Within GGA-PBEsol, Pt6Ge3Si (Amm2) is found to have a K0 of 199 GPa.